Calculated properties

- Zr₂ZnIn (space group Pmmm): LAK E_form -0.29 eV atom⁻¹
- VWS3Se (space group P3m1): HSE06+D3(BJ) modulus of rigidity (Hill average) 49.10 GPa, VRH Young's modulus 119.2 GPa, elastic modulus C11 235.4 GPa, elastic modulus C12 61.01 GPa, elastic modulus C13 12.51 GPa, elastic modulus C33 82.27 GPa